Calculated properties

Formula & Space group & Theory & Remark & Directional harmonic mean hole mass ⟨1/m_h*⟩⁻¹ [m_0] \\
\hline
ordered Cd0.75Zn0.25S0.75Te0.25 & Cm, monoclinic & HISS & doubtful & 0.401 \\
SbGaO3 & Cm, monoclinic & r2SCAN & - & 1.421 \\